With r2SCAN+rVV10, we obtain for the reaction Si-O + H2 → Si-H + H-O of one molecule with one Si-O bond in carbon-doped oxide (SiCOH) with one CH3 per Si (amorphous Si₂₂C₂₂O₃₃H₆₆ model) (single site chosen for a low-energy transition state: bond length 1.64 Å, Si under attack with 2 O and 2 C neighbors, departing O with 2 Si neighbors and a bond angle of 137°) (remark: barely checked against measurements; the glass is a bond-switching model; probably about 0.2 eV too low, to judge by coupled cluster on molecules) a transition-state energy relative to the gas-phase molecule and pristine glass of 2.47 eV and a ΔE‡ relative to the molecule's lowest minimum beside the bond of 2.47 eV.
With PBE0-D3(BJ)//ωB97X-D3(BJ), we obtain for the gas-phase dissociative electron attachment e⁻ + AsH(iPr) → AsH⁻ + iPr (remark: not checked against measurements) a thermodynamic threshold energy at 0 K of 1.22 eV.
With ωB97M-V//ωB97X-D3(BJ), we obtain for the gas-phase dissociation GeBr3I⁺ → GeBr2I + Br⁺ (remark: not checked against measurements) an E_diss at 0 K of 4.92 eV.
Calculations on the reaction 1/2 Cl2(g) → Cl(surface) on Cl-covered Ge(100) at 6.3 Cl atoms/nm², starting from the clean p(2×2) buckled-dimer surface (1.28 nm² surface cell) with r2SCAN+rVV10 (remark: this method missed its lab check on metals) yield a mean differential reaction energy over the range from zero to this coverage of -2.24 eV and a mean reaction energy between 4.7 nm⁻² and this coverage of -2.22 eV.
Calculations on the reaction Co(CH3C(O)CHC(CH2)O)(acac)* → Co(acac)* + CH3C(O)CHC(CH2)O* on Si-terminated CoSi2(111) (acac: acetylacetonate) with harmonic transition-state theory on RPBE//rev-vdW-DF2 (remark: the barrier may be too low, as DFT didn't follow the whole path; the barrier may be far too high, as the path may not begin at the reactant's lowest pose) yield a log10 of the forward rate constant in s⁻¹ at 200 °C of 13.0, a log10 of the forward rate constant in s⁻¹ at 300 °C of 13.1, a log10 of the forward rate constant in s⁻¹ at 400 °C of 13.1 and a common logarithm of the rate constant of the back reaction in s⁻¹ per site, at 300 °C and unit coverages of 5.5.
With r2SCAN+rVV10, we obtain for HfI₄ on the bare (001) surface of TiSi₂ in the C54 structure (non-dissociative adsorption, θ = 0.64 nm⁻²) (remark: the thin slab distorts; the surface is metastable, as it has a lower form) a slab deformation energy of 0.44 eV, a deformation energy of the adsorbate of 3.20 eV, an adsorbate-surface interaction energy E_int at the adsorbed geometry of -8.49 eV, a nonlocal dispersion component of E_ads of -0.90 eV, a ΔZPE of adsorption of 0.01 eV and a maximum harmonic frequency of the adsorbate of 169 1/cm.
Calculations on an O vacancy holding one H in amorphous In-Zn oxide (In:Zn = 1:3) (mean over 3 sites with 4 Zn around the site) with HSE06 hybrid DFT (remark: a learned potential made the glass; not checked against measurements; in r2SCAN it would probably ionise first at some sites) yield an easiest single-hop barrier for conversion of metal-bound hydrogen to hydroxyl, charge state +1 of 1.38 eV.
With rev-vdW-DF2, we obtain for the dissociation of adsorbed MoO₂NCl into adsorbed MoO₂Cl and N on Mo/N-terminated β-Mo₂N(001) a breaking Mo-N bond distance at the TS of 3.22 Å, a ν‡ (magnitude of the imaginary frequency, fixed slab) of 162 1/cm, a Bader charge on the adsorbate in the transition state (net) of -1.96 e and a ZPE difference between transition state and initial state of -0.02 eV.
With r2SCAN+rVV10, we obtain for a vacuum-separated Hf₀.₅Zr₀.₅O₂ (101) slab containing 8 cation planes and constructed from the tetragonal structure (space group P42/nmc) (Miller indices referred to a 3.6 × 3.6 × 5.2 Å cell, alternating Hf and Zr planes, clean surface) (remark: not checked against measurements; the k-mesh can miss a band edge) an electron affinity from the bulk CBM, averaged over both surfaces of 2.79 eV.
With r2SCAN-D4//ωB97X-D3(BJ), we obtain for the gas-phase dissociative ionization e⁻ + InMeI2 → InI2⁺ + CH3 + 2 e⁻ (remark: not checked against measurements) a thermodynamic threshold energy at 0 K of 9.73 eV.
With PBE0-D3(BJ)/SMD//B3LYP-D4 with 12 explicit outer waters, we obtain for the loss of H⁺ from H₄P₂O₇ to give H₃P₂O₇⁻ in water (ligand, in any protonation state: pyrophosphate) (remark: the method's mean absolute error on like measurements is 1.6 log units; a species often fell apart among outer waters) a pKa value at 25 °C of -3.0.
Calculations on an isolated neutral O–Tl atom pair (lowest-lying state found, measured from the free-atom dissociation limit) with scalar-relativistic ωB97M-V (remark: not checked against measurements) yield an interatomic potential energy U(r) at r = 0.2 Å of 10153.2 eV, an interatomic potential energy U(r) at r = 0.25 Å of 6307.8 eV, an interatomic potential energy U(r) at r = 0.3 Å of 4079.5 eV, an interatomic potential energy U(r) at r = 0.35 Å of 2746.1 eV, an interatomic potential energy U(r) at r = 0.4 Å of 1922.5 eV and an interatomic potential energy U(r) at r = 0.45 Å of 1385.0 eV.